DFT results

Calculations on a Ga atom (with a share of the trapped electrons; neighbours O at 1.86, 1.91 and 1.91 Å; nearest metal Zn at 2.49 Å; 1.87 Å from the defect) at an O vacancy (charge 0; the missing O was bonded to 1 Ga and 2 Zn; nearest metals Zn at 1.7 Å, Ga at 1.9 Å, Zn at 2.5 Å, Zn at 3.3 Å and Ga at 3.8 Å) in amorphous InGaZnO4 of low density (5.53 g/cm³) with r2SCAN meta-GGA (remark: such values missed their lab check; a learned potential made the glass; it may ionize in a larger cell) yield a quadrupole coupling C_Q of ⁷¹Ga of -14.7 MHz and a field-gradient asymmetry η of 0.41.